Computed values

a single phosphorus atom substituted into the iridium lattice 4.4 Å beneath the (111) face was studied in BEEF-vdW on rescaled rev-vdW-DF2 geometries (remark: the same calculation in rev-vdW-DF2 missed its lab check on pure metals), where its substitution energy of P for Ir (P referenced to gas-phase PH<sub>3</sub> minus 3/2 H<sub>2</sub>, Ir to solid Ir) equals 1.12 eV.
A Si dangling bond (backed by three Si, a model of the Pb1 centre) near the interface of Si<sub>4</sub>O<sub>5</sub>N<sub>2</sub> layer on Si(001) (1.0 Å into the Si from interface 2, total charge 0, reaction: Si-H + H2O → Si-OH + H2) was studied in HSE06 (remark: one path at one site in one model; the bonds that change differ from those named; not checked against measurements), where its initial-state energy relative to the isolated neutral passivated site and gas-phase H<sub>2</sub>O equals -0.08 eV and its E(TS) w.r.t. isolated passivated site (q = 0) + gas-phase H<sub>2</sub>O equals 1.88 eV.
Within r2SCAN, an ordered alloy with Sb substituting for 1 of 16 Si atoms in silicon [#227] (cell formula Si<sub>15</sub>Sb, SG F-43m, charge 0, shear plane (111), shear direction [11-2], other σ<sub>ij</sub> = 0) is found to have a strain perpendicular to the slip plane at a shear strain of 42% of -1.4 %, a strain perpendicular to the slip plane at a shear strain of 44.2% of -1.8 %, a strain perpendicular to the slip plane at a shear strain of 45.5% of -2.0 %, a strain perpendicular to the slip plane at a shear strain of 47.2% of -2.5 % and a strain perpendicular to the slip plane at a shear strain of 49% of -3.1 %.
Within r²SCAN+rVV10, Sc-substituted wurtzite GaN (25% cation-site substitution) ((0001)-oriented film at -2% biaxial strain, single Ga<sub>36</sub>Sc<sub>12</sub>N<sub>48</sub> special quasirandom structure, monodomain) is found to have a clamped-ion e33 of -0.99 C m⁻², an internal-relaxation part of the piezoelectric stress coefficient e33 of 1.97 C m⁻² and a C33 (clamped-ion) of 411 GPa.
An O atom (bonded to 1 In and 3 Zn; 3.30 Å from the defect) at interstitial H (charge +1; as a hydroxyl; nearest metals Zn at 2.3 Å, In at 2.5 Å, Zn at 2.8 Å, In at 2.9 Å and Zn at 3.1 Å) in InGaZnO<sub>4</sub> quenched into the amorphous state at 270 K ps⁻¹ was studied in LAK on r²SCAN geometries (remark: such values missed their lab check; a learned potential made the glass), where its NQCC C_Q for ¹⁷O equals -2.42 MHz.
Interstitial Co in CoSi [P213] was studied in RPBE + transition-state theory with r²SCAN vibrations (remark: the same calculation in r2SCAN missed its lab check on diffusion in compounds), where its lg D of the migrating defect, D in cm² s⁻¹, 300 °C equals -12.3.
antipolar orthorhombic (Pbca) Hf0.5Zr0.5O2 with Al on 6.25% of the cation sites and compensating vacancies on 1.56% of the O sites (stress-free, one quasi-random Hf15Zr15Al2O63 cell) was studied in LDA (remark: not checked against measurements), where its pseudocubic lattice parameter, shortest axis equals 4.954 Å, its pseudocubic lattice parameter b<sub>pc</sub>, with a<sub>pc</sub> ≤ b<sub>pc</sub> ≤ c<sub>pc</sub> equals 5.009 Å and its maximum pseudocubic lattice parameter equals 5.165 Å.
the gas-phase dissociation Nb(NtBu)F2 → Nb(NtBu)F + F was studied in B2GP-PLYP-D3(BJ)//ωB97X-D3(BJ) (remark: not checked against measurements), where its 0 K bond dissociation energy equals 6.45 eV.
A Si atom (bonded to 1 S at 2.12 Å and 3 Si at 2.33 to 2.40 Å; bonded to the added S; 0.8 Å into the Si from the interface) at a Si dangling bond (backed by three Si, a model of the Pb1 centre) with added SH (charge 0; 0.4 Å into the amorphous SiO2 from the interface) in a stack of SiO<sub>2</sub> film on the Si(001) substrate was studied in r²SCAN ΔSCF on HSE06 geometries (remark: atoms' shifts narrowly missed their lab check; one small model of the interface; the frozen core made Si's shifts 12% too large in test molecules), where its binding-energy shift of the Si 2p photoemission line from its mean position in the defect-free Si interior equals 0.48 eV.
An O atom (neighbours Zn at 2.00 Å (which has 4 O), Zn at 2.00 Å (4 O), Ga at 2.09 Å (5 O), In at 2.16 Å (6 O)) in amorphous In-Ga-Zn oxide (In:Ga:Zn = 3:1:2) (defect-free, quenched sample 1) was studied in LAK ΔSCF on r²SCAN geometries (remark: not checked against measurements; a learned potential made the glass), where its O 1s chemical shift in binding energy, referenced to the average of all O sites in the defect-free film equals -0.19 eV.
The reaction O-GaMe2* + NH2 → O-GaMe(CH2)* + NH3 (hydrogen abstraction by a radical; following O-H* + GaMe3 → O-GaMe2* + CH4; the grafted Ga is bonded to one O and one OH of the surface) on α-cristobalite SiO<sub>2</sub>(101) surface with 4.9 single silanol groups/nm² (simulation box cross-sectional area: 1.63 nm2) was studied in HSE06-D3(BJ)//r²SCAN+rVV10, where its slab LUMO energy relative to vacuum after the reaction step (any gaseous product removed) equals -2.60 eV.
Within RPBE on rescaled r²SCAN geometries, a freestanding 0.94-nm-diameter nanowire oriented along the [111] direction of tungsten [#229] (12 atoms per unit cell) is found to have a g(E<sub>F</sub>), electronic density of states per atom at the Fermi level of 1.02 states/(eV atom).
The band of the C-H stretch of CH bonded to three C (mixed with the motion of the slab's own bonds; 16 modes per cell) on H-terminated diamond(111) (one H per surface C atom) (computational cell 0.9 nm² in area) was studied in r²SCAN+rVV10, where its mean bond distance of the stretching bonds equals 1.106 Å and its longitudinal Cartesian force constant between the bonded atoms equals 26.4 eV/Å².
Within RPBE, an Cu adatom on the (100) surface of fcc Cu (unreconstructed surface) (remark: the same calculation in r2SCAN missed its lab check) is found to have a migration activation energy of 0.50 eV and an activation energy of diffusion, formation plus migration of 1.05 eV.
An O atom (bonded to 2 In and 1 Ga; 1.86 Å from the defect) at interstitial H (charge -1; as a hydroxyl; nearest metals In at 2.4 Å, In at 2.5 Å, Ga at 2.9 Å, Ga at 2.9 Å and In at 3.1 Å) in amorphous In-Ga-Zn oxide (In:Ga:Zn = 4:2:3) was studied in r2SCAN (remark: not checked against measurements; a learned potential made the glass; it may ionize in a larger cell; metals trap two of the electrons, and in HSE06 such forms are almost never as stable as charge +1; includes a lasting rearrangement of the glass; without the cell's charged background, about 0.2 eV higher per unit of positive charge; with the core hole its sign may differ), where its initial-state O 1s core-level shift (CLS) from the mean O binding energy in the defect-free film equals -0.28 eV and its change in the atom's initial-state O 1s binding energy on introducing the defect equals 0.34 eV.
An O atom (bonded to 2 In and 1 Zn; 2.81 Å from the defect) at an O vacancy (charge +2; the missing O was bonded to 2 In and 1 Zn; nearest metals In at 2.2 Å, Zn at 2.4 Å, In at 2.4 Å, In at 3.1 Å and Zn at 3.2 Å) in a-InGaZnO (In:Ga:Zn = 2:1:1) was studied in r2SCAN (remark: such values missed their lab check; a learned potential made the glass), where its NQCC C_Q for ¹⁷O equals 3.02 MHz and its asymmetry parameter η of the electric field gradient tensor equals 0.70.
Within ωB97M-V/SMD//B3LYP-D4, Si–O bond cleavage in Si(OH)<sub>2</sub>F-OSiH<sub>3</sub> (a cluster model of SiO<sub>2</sub>) by H<sub>2</sub>PO<sub>4</sub>⁻ in aqueous solution (explicit solvation by 3 further H2O, 1 mol dm⁻³ etchant, by an associative mechanism) (remark: this method missed its lab check; the change with temperature is unreliable) is found to have a Gibbs free energy barrier at 80 °C (largest rise from the reactants or any preceding minimum) of 55.6 kJ/mol, a log10 of the pseudo-first-order Eyring rate constant per bond in s⁻¹ at 80 °C and 1 mol/L etchant of 4.6, a Gibbs free energy barrier at 160 °C (largest rise from the reactants or any preceding minimum) of 71.7 kJ/mol and a log10 of the pseudo-first-order Eyring rate constant per bond in s⁻¹ at 160 °C and 1 mol/L etchant of 4.3.
Within ωB97M-V/SMD//B3LYP-D4, the aqueous cleavage of the Si-Si bond of Si(SiH3)2(OH)-SiH3 (a cluster model of silicon) by HF2⁻ (2 further explicit waters, etchant at 1 mol/L, associative path) (remark: this method missed its lab check; in ωB97M-V/SMD it lies below a neighboring minimum, so is no barrier from that side) is found to have a ΔG‡ for H transfer via TS3 measured from the separated reactants at 25 °C of 61.9 kJ/mol.
Within r2SCAN, polar Pca2₁ orthorhombic Hf<sub>0.5</sub>Zr<sub>0.5</sub>O<sub>2</sub> ((111)-oriented film at -1% epitaxial strain, biaxial, one Hf<sub>16</sub>Zr<sub>16</sub>O<sub>64</sub> special quasirandom structure, uniform switching through the Pbcm phase, oxygen ions passing through the cation planes) (remark: not checked against measurements) is found to have a ferroelectric switching barrier of 156.3 meV per formula unit and a switched charge density along c divided by two (P<sub>s</sub>) of 67.3 μC cm⁻².
Within PBE0-D3(BJ), the gas-phase reaction Al(SMe)3 → Al(SMe)2 + SMe is found to have a length of the Al-S bond to the dissociating ligand before dissociation of 2.173 Å, a total WMBO to the leaving ligand of 1.03, a relaxed bond force constant k<sub>relaxed</sub> for the bond that dissociates of 225 N/m, a net charge on the dissociating ligand in the undissociated reactant from Bader analysis of -0.75 e and a non-ZPE-corrected dissociation energy to fragments in their unrelaxed geometries of 369 kJ/mol.
Within DD-PBE0 on HSE06 geometries, a F substitutional on O (F<sub>O</sub>) in hexagonal lanthana (charge 0, spin 1/2, on the O site with 6 La at a mean 2.73 Å, about C3v symmetry, nucleus: La with 7 O at 2.35 to 2.73 Å, 3.88 Å from the atom with the most spin, mean of 3 alike) (remark: hardly checked against measurements for such a metal; this charge is never the stable one; the defect's images may have set the spin's place; the orbital term is left out, and may be large; the isotropic part lacks core polarization) is found to have an isotropic HFCC for lanthanum-139 of 2.19 MHz and an axial component T of the ¹³⁹La A-tensor (A∥ = a<sub>iso</sub> + 2T) of -0.07 MHz.
amorphous HfO2 with 6.7 OH per nm², after replacing 5.0 OH per nm² by F (1.20 nm² cell) was studied in r²SCAN+rVV10 (remark: a rebuilt layer, which a real surface needn't reach; one patch of a glass that a learned potential made), where its initial-state mean Bader charge of the surface hafnium atoms that go on to bond 1 added F equals 2.72 e, its q_Hf from Bader analysis, averaged over surface Hf with 1 bonded added F, after modification equals 2.73 e, its average backbond length to O before the modification for surface Hf bound to 1 of the added F (intact backbonds only) equals 2.162 Å and its average backbond length to O after the modification for surface Hf bound to 1 of the added F (intact backbonds only) equals 2.147 Å.
Within HSE06 at r²SCAN's lattice, a F–C defect pair (F<sub>C</sub>–C<sub>Si</sub>) in 4H-silicon carbide (4H, q = -1, Cs symmetry) is found to have an average distance between the defect C atom and 3 neighboring C atoms of 1.607 Å and a F-Si bond distance at the defect site of 1.610 Å.
the Ru–Sb pair (neutral atoms, isolated) (lowest-energy spin-unrestricted solution found) was studied in scalar-relativistic r²SCAN, where its expectation value of the total spin-squared operator S² at r = 1.4 Å equals 0.76, its expectation value of the total spin-squared operator S² at r = 1.5 Å equals 0.75, its expectation value of the total spin-squared operator S² at r = 1.6 Å equals 0.76, its expectation value of the total spin-squared operator S² at r = 1.8 Å equals 0.78, its expectation value of the total spin-squared operator S² at r = 2 Å equals 0.87 and its expectation value of the total spin-squared operator S² at r = 2.2 Å equals 1.23.
The model's only O atom bonded to two In, one Ga and one Zn in the amorphous InGaZn4O7 in a stack of amorphous HfO<sub>2</sub>/amorphous InGaZn<sub>4</sub>O<sub>7</sub> heterostructure was studied in PBEsol on HSE06 geometries (remark: atoms' shifts narrowly missed their lab check; one small model of the interface), where its initial-state O 1s core-level shift relative to the mean line inside amorphous InGaZn<sub>4</sub>O<sub>7</sub> equals -0.24 eV.
Within HSE06, oxygen vacancy with incorporated hydrogen near the interface between amorphous Al<sub>2</sub>O<sub>3</sub> and the amorphous InGa<sub>3</sub>Zn<sub>2</sub>O<sub>8</sub> beneath it (within non-crystalline InGa<sub>3</sub>Zn<sub>2</sub>O<sub>8</sub>, 4.9 Å from interface no. 1) (remark: one site in one model; a lower structure may be missing; the passivant doesn't stay bonded at the defect; includes a wider rearrangement of the stack; its depth differs with its charge; not checked against measurements) is found to have an energy of reaction for passivation, atoms referenced to H<sub>2</sub> molecules, Fermi energy at midgap of a-InGa<sub>3</sub>Zn<sub>2</sub>O<sub>8</sub> (negative = exothermic) of -1.92 eV.
The reaction Al(CH3)3(g) + H* → Al(CH3)2* + CH4(g) (exchange with a surface group; the molecule's C atom bonds to the surface group's H atom, and the rest of the molecule stays on the surface) at a surface Ga atom on hydrogen-terminated GaN(0001) surface (fractional H surface coverage 0.75, slab supercell with 1.05 nm² surface area per side) was studied in r²SCAN+rVV10 (remark: other bonds change too), where its zero-point contribution to the forward activation energy, from the start of the path equals -0.04 eV, its ΔE<sub>ZPE</sub> of the TS with respect to the separated reactants equals 0.05 eV and its zero-point energy correction to the reaction energy from the separated reactants to the separated products equals 0.15 eV.
isolated Pt adatom on an unsupported InSe monolayer was studied in r²SCAN+rVV10 with spin–orbit coupling (remark: such values missed their lab check), where its transition level ε(0/1+) measured from the VBM equals 0.03 eV, its transition level ε(0/1+) measured down from the CBM equals 2.02 eV, its vacuum-referenced (+1/0) charge transition level equals -6.21 eV, its transition level ε(1−/0) measured from the VBM equals 2.11 eV, its transition level ε(1−/0) measured down from the CBM equals -0.06 eV and its vacuum-referenced (0/-1) charge transition level equals -4.13 eV.
Within scalar-relativistic LDA, the Ni–Pb pair (neutral atoms, isolated) (lowest-lying state found, central collision (b = 0), energy in the centre-of-mass frame) (remark: not checked against measurements; lacks spin-orbit coupling, which matters here) is found to have a minimum internuclear distance at a collision energy of 1 eV of 1.772 Å, a minimum internuclear distance at a collision energy of 3 eV of 1.710 Å, a minimum internuclear distance at a collision energy of 10 eV of 1.576 Å, a minimum internuclear distance at a collision energy of 30 eV of 1.386 Å and a minimum internuclear distance at a collision energy of 100 eV of 1.135 Å.
the gas-phase reaction V(NtBu)(OiPr)3 → V(NtBu)(OH)(OiPr)2 + propene was studied in ωB97M(2)//PBE0-D3(BJ) (remark: not checked against measurements), where its heat of reaction at 298 K (ΔH, negative if exothermic) equals 80.3 kJ/mol.
Within LAK on r²SCAN geometries, an In atom (neighbours O at 2.04, 2.10, 2.14, 2.15 and 2.23 Å; nearest metal Ga at 3.01 Å; 4.62 Å from the defect) at an O vacancy (charge +1; the missing O was bonded to 1 In and 2 Ga; nearest metals Ga at 1.8 Å, Ga at 1.8 Å, In at 2.5 Å, Ga at 3.0 Å and Zn at 3.2 Å) in a-InGaZnO (In:Ga:Zn = 1:3:2) (remark: a learned potential made the glass; this form is never the stable one in HSE06) is found to have a local s spin magnetization inside the PAW sphere of 0.001 electrons, a p contribution to the atom's net spin in its projector augmented-wave (PAW) sphere of 0.001 electrons and a d spin density integrated over the atom's PAW sphere of 0.001 electrons.
Within harmonic transition-state theory on optB88-vdW//rev-vdW-DF2, surface decomposition of BBB* to B2* + B* on the Si termination of tetragonal-phase WSi<sub>2</sub>(112) (remark: the same calculation in rev-vdW-DF2 missed its lab check on barriers; the surface itself rearranges; a lower path, on which other bonds change too, may exist; only an estimate, as no saddle converged) is found to have a log10 of the rate constant of the forward reaction in s⁻¹ at 200 °C of 1.5, a log10 of the rate constant of the forward reaction in s⁻¹ at 300 °C of 3.5 and a log10 of the rate constant of the forward reaction in s⁻¹ at 400 °C of 4.9.